First-principles data

We ran r2SCAN on orthorhombic VIBr (Pna2_1) and found that its density is 5.04 g/cm³ and its cohesive energy is 3.39 eV/atom. When α-LiMgN (F-43m) is calculated with r2SCAN, the density is 2.47 g/cm³ and the cohesive energy is 3.47 eV/atom. When LiMgN (antifluorite type) is measured, the density is 2.41 g/cm³. When tetragonal K4Cu3Cl8 (I4/mmm) is calculated with r²SCAN+rVV10, the density is 2.65 g/cm³, the energy above competing phases is 16 meV/atom and the cohesive energy is 3.32 eV/atom. When Gd2ZnSb4 (P-4m2) is calculated with r2SCAN, the density is 7.70 g/cm³, the energy above competing phases is 28 meV/atom, the cohesive energy is 3.60 eV/atom and the states at Fermi level is 0.31 per eV per atom. We ran r2SCAN on orthorhombic LiBePO4 (I2_12_12_1) and found that its density is 2.99 g/cm³, its energy above competing phases is 95 meV/atom and its cohesive energy is 5.48 eV/atom. When triclinic BiAl4Se5 (P1) is calculated with r²SCAN+rVV10, the density is 4.55 g/cm³, the energy above competing phases is 37 meV/atom and the cohesive energy is 3.89 eV/atom. We ran r²SCAN+rVV10 on triclinic Pr3CBr5 (P-1) and found that its density is 4.98 g/cm³ and its energy above competing phases is -5 meV/atom. When LuPaRh2 (Pmn21) is calculated with r2SCAN, the density is 12.26 g/cm³, the energy above competing phases is 53 meV/atom, the cohesive energy is 6.29 eV/atom and the states at Fermi level is 0.73 per eV per atom.